Within optB88-vdW, Hf1 S2 (#164) (on the lattice of HfSe2) is found to have a bulk elastic modulus of 14 GPa. In the lab, unstrained Hf1 S2 (P-3m1) shows a bulk modulus of 31.9 GPa.